SnGeO4 (Cmmm), (100) surface, 12.9 Å film by HSE06@PBE => theoretical electronic band gap 2.35 eV